First-principles data

1. SrSnCrNbO₆ (F-43m): r2SCANh (remark: not the ground state) theoretical E_g 2.69 eV